Calculated properties

Task: estimate the r²SCAN result for the (110) face of ordered Ge₀.₂₅Si₀.₇₅ [Pmma] (H-passivated thin film, t = 4.1 Å).
Answer: ionization energy 5.9 eV